| Formula | Space group | System | Theory | Remark | Result |
|---|---|---|---|---|---|
| free pair of neutral nickel and krypton atoms | - | head-on approach along the lowest potential curve found, at the stated c.m. energy | scalar-relativistic Hartree-Fock | not checked against measurements | distance of closest approach (at 1 eV) 2.579 Å; distance of closest approach (at 3 eV) 2.076 Å; distance of closest approach (at 10 eV) 1.631 Å; distance of closest approach (at 30 eV) 1.314 Å; distance of closest approach (at 100 eV) 1.019 Å; distance of closest approach (at 300 eV) 0.802 Å |
| unsupported (111) nanosheet comprising 3 cationic layers of m-HfO<sub>2</sub> (P21/c) | - | 2 F in place of one O, substitution density 4 per 49 Å² on each surface | r²SCAN+rVV10 | not checked against measurements; rough | energy of a triplet state above the singlet 5.2 eV |
| amorphous InGaZnO<sub>4</sub> with a low mass density of 5.53 g cm⁻³ | - | O atom (bonded to 2 In and 2 Zn; 2.71 Å from the defect) at an O vacancy holding one H (charge +1; as H on metal; the missing O was bonded to 3 In and 1 Zn; nearest metals In at 1.8 Å, In at 2.5 Å, In at 2.8 Å, In at 2.9 Å and Zn at 3.0 Å) | r2SCAN | not checked against measurements; a learned potential made the glass; without the cell's charged background, about 0.2 eV higher per unit of positive charge; with the core hole its sign may differ | initial-state O 1s binding-energy shift (relative to its element's mean in the defect-free film) 0.28 eV; initial-state O 1s binding-energy shift (relative to the same atom without the defect) -0.09 eV |
| CN-covered Si-terminated tetragonal MoSi<sub>2</sub>(112) | - | 1.24 nm² of surface per periodic cell | r²SCAN+rVV10//rev-vdW-DF2 | not checked against measurements; the surface itself rearranges; may be far too high, as forms that rebuild the surface were set aside | mean formation energy per adsorbate (11.3 per nm², against CH4(g), NH3(g) and H2(g)) 3.15 eV |
| amorphous Ga-Zn oxide (Ga:Zn = 1:2) | - | O atom (bonded to 4 Zn; to 1 Ga and 3 Zn without the defect; 2.36 Å from the defect) at an O vacancy holding one H (charge -1; as H on metal; the missing O was bonded to 1 Ga and 3 Zn; nearest metals Zn at 1.5 Å, Zn at 1.6 Å, Zn at 1.8 Å, Zn at 2.0 Å and Zn at 3.3 Å) | LAK on r²SCAN geometries | such values missed their lab check; a learned potential made the glass; metals trap two of the electrons, and in HSE06 such forms are almost never as stable as charge +1 | quadrupole coupling C_Q of ¹⁷O -1.57 MHz |
| ordered Hf<sub>0.5</sub>Zr<sub>0.5</sub>O<sub>2</sub> | Pc, no. 7 | N at an interstitial site (N<sub>i</sub>), polar orthorhombic phase, Hf and Zr in alternate (001) planes, charge -2, spin 1/2, about C1 symmetry, nucleus: Hf with 8 O at 2.06 to 2.34 Å, 4.07 Å from the atom with the most spin | DD-PBE0 on HSE06 geometries | this charge is never the stable one | net spin on the atom (in its Voronoi cell) 0.021 electrons |
| a-In–Ga–Zn–O with cation ratio In:Ga:Zn = 2:1:2 | - | Zn atom (bonded to 6 O; to 5 O without the defect; 3.66 Å from the defect) at an O vacancy (charge 0; the missing O was bonded to 1 In and 2 Ga; nearest metals Ga at 1.2 Å, In at 1.9 Å, Ga at 2.1 Å, Ga at 3.3 Å and Zn at 3.4 Å) | r2SCAN | not checked against measurements; a learned potential made the glass; it may ionize in a larger cell; with the core hole its sign may differ | initial-state Zn 1s binding-energy shift (relative to its element's mean in the defect-free film) -0.29 eV; initial-state Zn 1s binding-energy shift (relative to the same atom without the defect) -0.40 eV |
| hydroxylated ZrO<sub>2</sub>(-111) in the monoclinic phase, with 4.5 bridging OH/nm² | - | reaction [C5H13O2Si]* + HfCl4 → Cl* + [C5H13O2Si]HfCl3* at a full inhibitor layer of trimethoxy(propyl)silane (bound by Si(nPr)(OMe)3 + H* → SiC5H13O2* + CH4O; 2.3 per nm²), less one molecule per cell,, 1.33 nm² periodic slab, gas held at 10 Pa | transition-state theory on r²SCAN+rVV10 | not checked against measurements; other bonds change too; the product can fall back, so it assumes a further step that takes 1 s; with estimated vibrations | log10 of the net rate per site in s⁻¹, ignoring competing reactions (150 °C) -25.8; log10 of the net rate per site in s⁻¹, ignoring competing reactions (250 °C) -19.3; log10 of the net rate per site in s⁻¹, ignoring competing reactions (350 °C) -16.1 |
| RuClBr + Cl⁻ channel of DEA to gaseous RuCl2Br | - | - | B2GP-PLYP-D3(BJ)//ωB97X-D3(BJ) | not checked against measurements | thermochemical threshold energy at 0 K -0.98 eV |
| surface reaction SiH(CH<sub>3</sub>)<sub>3</sub>_ads → Si(CH<sub>3</sub>)<sub>3</sub>_ads + H_ads on single-crystal Co(0001) | - | - | harmonic transition-state theory on RPBE//rev-vdW-DF2 | the path may rise further; it probably has a faster way to split; only an estimate, as no saddle converged; the reactant is unbound in this method, so this means little | log10 of the forward rate constant in s⁻¹ (200 °C) 4.6; log10 of the forward rate constant in s⁻¹ (300 °C) 5.8; log10 of the forward rate constant in s⁻¹ (400 °C) 6.7 |
| ligand exchange between AlCl3 and SiH3N(CH3)2 to give Al(N(CH3)2)Cl2 and SiH3Cl in the gas phase | - | - | collision-limit rate theory on ωB97M-V//ωB97X-D3(BJ) | not checked against measurements; no saddle was found, and the real rate may be far lower; the pair may be trapped as a complex | log10 of an upper bound on the rate constant in cm³ molecule⁻¹ s⁻¹ (100 °C, high-pressure limit) -11.6; log10 of an upper bound on the rate constant in cm³ molecule⁻¹ s⁻¹ (200 °C, high-pressure limit) -11.2; log10 of an upper bound on the rate constant in cm³ molecule⁻¹ s⁻¹ (300 °C, high-pressure limit) -11.0; log10 of an upper bound on the rate constant in cm³ molecule⁻¹ s⁻¹ (400 °C, high-pressure limit) -10.8 |
| Nd-doped monoclinic ZrO<sub>2</sub> (P21/c) with Nd on 12.5% of cation sites and charge-compensating vacancies on 3.12% of O sites | - | fully relaxed, single Zr<sub>28</sub>Nd<sub>4</sub>O<sub>62</sub> SQS | r2SCAN | - | mean static permittivity (at fixed strain) 20.7; lowest principal static permittivity (at fixed strain) 17.7; middle principal static permittivity (at fixed strain) 21.4; highest principal static permittivity (at fixed strain) 23.0 |